First-principles data

When orthorhombic O₅Pb₃Te (Cmc2₁, no. 36) is calculated with GGA-PBE, the ΔEf is -1.06 eV/atom. We ran r²SCAN on tetragonal FeMn₂Pt₄Zr (I4/mmm, no. 139) and found that its ΔEf is -0.76 eV/atom. When hexagonal AsKSn (P6₃mc, no. 186) is calculated with optB86b-vdW, the ΔEf is -0.44 eV/atom. We ran r²SCAN on tetragonal BaO₅PtSc₂ (P4/mbm, no. 127) and found that its ΔEf is -2.82 eV/atom.